DFT results

Within DFT (r2SCAN), rhombohedral NaBa3NbO6 (R-3c, no. 167) is found to have a hole effective mass mh* in the (001) plane of 6.0 m0 and an effective mass of holes in the c direction of 3.4 m0.

triclinic ZnSnP2O7 (P-1, no. 2) was studied in DFT (r2SCAN), where its hole effective mass mh* at 12° from the b* axis equals 3.4 m0, its m* of holes at 22° from the normal to (100) equals 8.2 m0 and its hole effective mass at 18 degrees from the crystallographic c direction equals 23 m0.

triclinic C20H31N8O11V3Zn2 (P1, no. 1) was studied in r2SCAN+rVV10, where its hole effective mass at 10° from [10−1] equals 4.7 m0 and its hole effective mass along [101] equals 23 m0.

Within r2SCAN+U, triclinic Ni2HTeO6 (P1, no. 1) is found to have a hole effective mass at 14° from [10−1] of 2.0 m0, a hole effective mass mh* at 14° from the b* axis of 5.3 m0 and a hole effective mass at 12° from [111] of 7.8 m0.